r²SCAN predicts that Pt6AlSn [P4/mmm] has a σ_abs/V for a small spherical nanoparticle in water at λ = 400–700 nm of 9.8 μm²/μm³ and a σ_abs/V for a small spherical nanoparticle in water at λ = 700–1350 nm of 2.1 μm²/μm³.
r²SCAN predicts that orthorhombic La3Al2Ge2 [Immm] has a principal EFG component V_zz at the Al site of 0.99 ×10²¹ V/m², an aluminum electric field gradient (EFG) asymmetry parameter of 0.05, an absolute value of eQV_zz/h at the aluminum nucleus of 3.51 MHz, a highest-frequency Al NQR line of 1.05 MHz, a principal EFG component V_zz at the Ge site of -3.52 ×10²¹ V/m² and a germanium electric field gradient (EFG) asymmetry parameter of 0.34.
r²SCAN predicts that cubic HfMoCo4 [F-43m] has an interband part of Im ε(ω) at a photon energy of 0.5 eV of 66, an interband part of Im ε(ω) at a photon energy of 0.75 eV of 80, an interband part of Im ε(ω) at a photon energy of 1 eV of 86, an interband part of Im ε(ω) at a photon energy of 1.25 eV of 53, an interband part of Im ε(ω) at a photon energy of 1.5 eV of 36 and an interband part of Im ε(ω) at a photon energy of 2 eV of 29.
r²SCAN gives tetragonal ordered In0.75Al0.25 [P4/mmm] an interband part of Im ε(ω) at a photon energy of 0.5 eV of 141, an interband part of Im ε(ω) at a photon energy of 0.75 eV of 118, an interband part of Im ε(ω) at a photon energy of 1 eV of 82, an interband part of Im ε(ω) at a photon energy of 1.25 eV of 50, an interband part of Im ε(ω) at a photon energy of 1.5 eV of 29 and an interband part of Im ε(ω) at a photon energy of 2 eV of 12.
r²SCAN predicts that rhombohedral YMg3Ni8 [R3m] has a bandwidth of hyperbolic dispersion of 0.00 eV and an interband ε_2 averaged over 800–2500 nm of 45.
r²SCAN predicts that tetragonal In4Sn4Bi [I4/mmm] has a L* of 94, a CIELAB a* of 0.00, a CIELAB yellow-blue coordinate b* of 0.00 and a metric chroma C*_ab of 0.00.
r²SCAN predicts that Zn2ScO2(PO4) [C2/c] has a density ρ of 4.36 g cm⁻³.
r²SCAN predicts that tetragonal Ca2Pt4GaAl3 [P-4m2] has a closest Pt–Al contact distance of 2.45 Å, a closest Pt–Ga contact distance of 2.54 Å and a closest Ca–Pt contact distance of 3.27 Å.
r²SCAN gives tetragonal PdPtSe2 [P-4m2] an optical reflectivity R at 450 nm of 43 %, an optical reflectivity R at 550 nm of 43 %, an optical reflectivity R at 633 nm of 46 % and an optical reflectivity R at 650 nm of 46 %.
r²SCAN predicts that monoclinic Ti6Ir5Pt [C2/m] has an avg. Bader vol. (Ti) of 9.1 Å^3, an avg. Bader vol. (Ir) of 20.9 Å^3 and an avg. Bader vol. (Pt) of 20.6 Å^3.
r²SCAN predicts that cubic Ce3AlC [Pm-3m] has a mean net atomic charge of Ce from Bader analysis of 1.20 e, a mean net atomic charge of Al from Bader analysis of -1.69 e and a mean net atomic charge of C from Bader analysis of -1.90 e.
r²SCAN gives TiRuRh6 [P4/mmm] a principal EFG component V_zz at the Ti site of -0.66 ×10²¹ V/m², a titanium electric field gradient (EFG) asymmetry parameter of 0.00, an absolute value of eQV_zz/h at the titanium nucleus of 3.94 MHz, a highest-frequency Ti NQR line of 0.845 MHz, a principal EFG component V_zz at the Ru site of 2.01 ×10²¹ V/m² and a ruthenium electric field gradient (EFG) asymmetry parameter of 0.00.
r²SCAN predicts that orthorhombic Mn2Pd3Pt [Cmmm] has a DOS(E_F) of 0.35 per eV per atom.
r²SCAN gives orthorhombic CaPtGeSi [Cmcm] an interband part of Im ε(ω) at a photon energy of 3 eV of 12 and an interband part of Im ε(ω) at a photon energy of 5 eV of 6.9.
r2SCAN+rVV10 predicts that monoclinic C4H6ClCuN10 [P2/c] has a principal EFG component V_zz at the Cu site of 4.78 ×10²¹ V/m², a copper electric field gradient (EFG) asymmetry parameter of 0.77, an absolute value of eQV_zz/h at the copper nucleus of 25.4 MHz, a highest-frequency Cu NQR line of 13.9 MHz, a principal EFG component V_zz at the Cl site of 9.83 ×10²¹ V/m² and a chlorine electric field gradient (EFG) asymmetry parameter of 0.09.
r²SCAN gives Am(CO3)F [P-62m] an avg. Bader vol. (Am) of 16.6 Å^3, an avg. Bader vol. (C) of 3.0 Å^3, an avg. Bader vol. (O) of 13.1 Å^3 and an avg. Bader vol. (F) of 11.8 Å^3.
r²SCAN predicts that monoclinic CsRbCN2 [Cm] has a closest C–N contact distance of 1.24 Å, a closest Rb–C contact distance of 3.03 Å and a closest Cs–N contact distance of 3.05 Å.
r²SCAN predicts that orthorhombic CaNiGe2 [Cmcm] has an optical reflectivity R at 450 nm of 38 %, an optical reflectivity R at 550 nm of 39 %, an optical reflectivity R at 633 nm of 46 % and an optical reflectivity R at 650 nm of 46 %.
r²SCAN gives orthorhombic Sr3In2Sn3 [Cmcm] a mean net atomic charge of Sr from Bader analysis of 1.34 e, a mean net atomic charge of In from Bader analysis of -0.35 e and a mean net atomic charge of Sn from Bader analysis of -1.11 e.
r²SCAN gives CaCu5Ga2 [Immm] a formation enthalpy of -0.13 eV/atom.
r2SCAN+U predicts that clinopyroxene CaNiGe2O6 has a formation enthalpy of -2.16 eV/atom.
r²SCAN gives tetragonal Ni2Pt [I41/amd] a Pt magnetic moment of 0.35 μB.
r²SCAN gives orthorhombic LaCo4Si [Cmmm] a slope of ln(magnetic moment) vs. ln(volume) of 1.16 and a bulk modulus (K) of 116 GPa.
r²SCAN predicts that ReN2 [P21/c] has a compression modulus of 408 GPa.
r2SCAN+U predicts that rhombohedral SrCrTi(PO4)3 [R3c] has an E above hull of 2 meV atom⁻¹ and a density ρ of 3.35 g cm⁻³.
HSE gives LiFe4CrO8 [C2/m] a calculated band gap of 2.62 eV.
r2SCAN shifted to the HSE06 gap predicts that La2Sb2O7 [P1] has a static index of refraction (electronic only) of 2.05, an electronic part of the relative permittivity (ε_el) of 4.19, a refractive index at 589 nm of 2.10, a Δn(λ → ∞) of 0.045, a Δn at 589 nm of 0.050 and an Abbe value of 27.
r2SCAN shifted to the HSE06 gap predicts that rhombohedral Cs2LiIn3F12 [R-3m] has a refractive index at 589 nm (E ⊥ c) of 1.45 and a refractive index at 589 nm for light polarized along c of 1.48.
r²SCAN predicts that Hf2FeRh [Fm-3m] has a mean net atomic charge of Hf from Bader analysis of 1.46 e, a mean net atomic charge of Fe from Bader analysis of -0.99 e and a mean net atomic charge of Rh from Bader analysis of -1.92 e.
r²SCAN gives tetragonal Pd5GeBi [P4/mmm] an intraband plasma frequency of 4.17 eV, a √⟨v_F²⟩ of 5.33 ×10⁵ m/s, an interconnect figure of merit ρλ of 16.0 ×10⁻¹⁶ Ω m², a minimum plasma energy ħω_p of 4.09 eV, a maximum plasma energy ħω_p of 4.21 eV and a figure of merit ρλ along the optimal transport axis of 15.1 ×10⁻¹⁶ Ω m².
r2SCAN+rVV10 shifted to the HSE06 gap gives tetragonal KLi2PSe4 [I-42m] a refractive index at 589 nm (E ⊥ c) of 2.33 and a refractive index at 589 nm for light polarized along c of 2.28.
r²SCAN predicts that trigonal Sc3Ru2Pt [P-3m1] has a closest Sc–Ru contact distance of 2.71 Å and a closest Sc–Pt contact distance of 2.78 Å.